RPBE//rev-vdW-DF2 predicts that the NH2* adlayer on Mo–Si-terminated tetragonal MoSi2(110) (slab cell with a surface area of 1.25 nm²) (remark: not checked against measurements; the surface itself rearranges; at best metastable in rev-vdW-DF2; lies above a mixture of thinner and denser layers in rev-vdW-DF2) has a ΔE_f per adsorbate at 13.6 nm^-2 vs. NH3(g) and H2(g), mean of 0.49 eV.
r2SCAN+rVV10//rev-vdW-DF2 gives an EtCp overlayer on the (110) face of molybdenum (slab cell with a surface area of 1.12 nm²) (remark: not checked against measurements) a ΔE_f per adsorbate at 0.9 nm^-2 vs. CH4(g) and H2(g), mean of 5.19 eV, a ΔE_f per adsorbate at 1.8 nm^-2 vs. CH4(g) and H2(g), mean of 5.26 eV, a ΔE_f per adsorbate at 2.7 nm^-2 vs. CH4(g) and H2(g), mean of 5.36 eV and a ΔE_f per adsorbate at 3.6 nm^-2 vs. CH4(g) and H2(g), mean of 5.69 eV.
rev-vdW-DF2 gives an adlayer of dmpd on Ru(10-11) (1.59 nm² cell, dmpd: 2,4-dimethylpentadienyl) (remark: not checked against measurements) a ΔE_f per adsorbate at 0.6 nm^-2 vs. CH4(g) and H2(g), mean of 3.64 eV, a ΔE_f per adsorbate at 1.3 nm^-2 vs. CH4(g) and H2(g), mean of 3.73 eV, a ΔE_f per adsorbate at 1.9 nm^-2 vs. CH4(g) and H2(g), mean of 3.90 eV and a ΔE_f per adsorbate at 2.5 nm^-2 vs. CH4(g) and H2(g), mean of 4.22 eV.
r2SCAN+rVV10//rev-vdW-DF2 gives an adlayer of atomic Cl on Si/Ti-terminated C54-TiSi2(131) (axes a < b < c) (1.11 nm² cell) (remark: not checked against measurements; the surface itself rearranges) an E_form per adsorbate (mean, 6.3 nm⁻², Cl2(g) reference) of -2.52 eV, an E_form per adsorbate (mean, 7.2 nm⁻², Cl2(g) reference) of -2.41 eV and an E_form per adsorbate (mean, 10.9 nm⁻², Cl2(g) reference) of -1.97 eV.
RPBE//rev-vdW-DF2 predicts that an adlayer of IrCp on Ir(111) (slab cell with a surface area of 1.61 nm²) (remark: not checked against measurements; at best metastable in rev-vdW-DF2; a forced packing, past saturation; lies above a mixture of thinner and denser layers in rev-vdW-DF2) has an integral formation energy per adsorbate at 5.0 nm⁻², Ir(s)/CH4(g)/H2(g) references of 7.68 eV.
optB88-vdW//rev-vdW-DF2 predicts that atomic fluorine adsorbed as a layer on Co/Si-terminated CoSi2(110) (slab cell with a surface area of 1.21 nm²) (remark: not checked against measurements) has an E_form per adsorbate (mean, 0.8 nm⁻², F2(g) reference) of -3.96 eV and an E_form per adsorbate (mean, 2.5 nm⁻², F2(g) reference) of -3.98 eV.
optB88-vdW//rev-vdW-DF2 gives CH3C adsorbed on Ni/Si-terminated NiSi(111) (slab cell with a surface area of 1.16 nm²) (remark: not checked against measurements) a ΔE_f per adsorbate at 0.9 nm^-2 vs. CH4(g) and H2(g), mean of 1.54 eV, a ΔE_f per adsorbate at 3.5 nm^-2 vs. CH4(g) and H2(g), mean of 1.67 eV and a ΔE_f per adsorbate at 5.2 nm^-2 vs. CH4(g) and H2(g), mean of 1.69 eV.
r2SCAN+rVV10//rev-vdW-DF2 predicts that a layer of atomically adsorbed Br on the (010) facet of ScSi terminated by scandium and silicon (indexed with c < a < b) (slab cell with a surface area of 1.16 nm²) (remark: not checked against measurements; the program warned about an electronic state) has an E_form per adsorbate (mean, 7.7 nm⁻², Br2(g) reference) of -2.70 eV and an E_form per adsorbate (mean, 8.6 nm⁻², Br2(g) reference) of -2.50 eV.
r2SCAN+rVV10//rev-vdW-DF2 gives Me-amd-covered Rh(111) (1.01 nm² cell, Me-amd: N,N'-dimethylacetamidinate) (remark: not checked against measurements; the slab's lower magnetic state isn't used) an adsorbate formation energy, averaged over all adsorbates at 1.0/nm², with respect to CH4(g), NH3(g) and H2(g) of 3.30 eV, an adsorbate formation energy, averaged over all adsorbates at 2.0/nm², with respect to CH4(g), NH3(g) and H2(g) of 3.38 eV, an adsorbate formation energy, averaged over all adsorbates at 3.0/nm², with respect to CH4(g), NH3(g) and H2(g) of 3.50 eV and an adsorbate formation energy, averaged over all adsorbates at 4.0/nm², with respect to CH4(g), NH3(g) and H2(g) of 3.82 eV.
rev-vdW-DF2 predicts that CH3CH(CH2)CH3 adsorbed on Al/Co-terminated CoAl(110) (slab cell with a surface area of 0.91 nm²) (remark: not checked against measurements; a forced packing, past saturation) has a ΔE_f per adsorbate at 6.6 nm^-2 vs. CH4(g) and H2(g), mean of 3.53 eV.
r2SCAN+rVV10//rev-vdW-DF2 predicts that an adlayer of TiCp on Al-terminated Al3Ti(110) (slab cell with a surface area of 1.87 nm²) (remark: not checked against measurements; may include the slab's own magnetism) has an integral formation energy per adsorbate at 1.1 nm⁻², Ti(s)/CH4(g)/H2(g) references of 4.36 eV, an integral formation energy per adsorbate at 2.1 nm⁻², Ti(s)/CH4(g)/H2(g) references of 4.37 eV, an integral formation energy per adsorbate at 2.7 nm⁻², Ti(s)/CH4(g)/H2(g) references of 4.45 eV and an integral formation energy per adsorbate at 3.2 nm⁻², Ti(s)/CH4(g)/H2(g) references of 4.52 eV.
optB88-vdW//rev-vdW-DF2 gives the Ni-terminated (100) surface of δ-phase Ni2Si with adsorbed Si atoms (lattice axes b < a < c) (slab cell with a surface area of 1.05 nm²) (remark: not checked against measurements; the surface itself rearranges; at best metastable in rev-vdW-DF2) a ΔE_f per adsorbate at 21.0 nm^-2 vs. SiH4(g) and H2(g), mean of 0.01 eV.